DFT results

When the K2Sn2W3O12 (310) surface (space group I2_13) is calculated with r²SCAN, the γ_surf is 0.4 J m-2. We ran r²SCAN on the W2OsN (10-10) surface (space group P6_3/mmc) and found that its γ_surf is 3.0 J m-2. We ran r²SCAN+rVV10 on the Na2LiBa4AgTe4F4 (112) surface (space group P-4m2) and found that its γ_surf is 0.5 J m-2. When the (01-12) surface of NdHoB2N4 (space group R32) is calculated with r²SCAN, the γ_surf is 1.4 J m-2. We ran r²SCAN+rVV10 on the RbDy2CuS4 (001) surface (space group Cmcm) and found that its γ_surf is 0.7 J m-2. When the Al2Te3 (201) surface (space group Cc) is calculated with r²SCAN+rVV10, the γ_surf is 0.4 J m-2. When the Ag2CuPO4 (111) surface (space group P1) is calculated with r²SCAN (remark: may be polar), the γ_surf is 0.5 J m-2. When the (130) surface of Tm3Pd3Ga8 (space group Immm) is calculated with r²SCAN, the γ_surf is 1.4 J m-2. We ran r²SCAN on the ThCr2Si2-type SmCo2Si2 (001) surface (no spin) and found that its γ_surf is 1.7 J m-2. We ran r²SCAN+rVV10 on the (010) surface of CaIn2SnN4 (space group Pmn21) and found that its γ_surf is 1.5 J m-2. We ran r²SCAN+rVV10 on the Sm5Ag2Sb (310) surface (space group I4/mcm) and found that its γ_surf is 1.1 J m-2. When the Na4PtO5 (001) surface (space group I4/m) is calculated with r²SCAN, the γ_surf is 0.1 J m-2.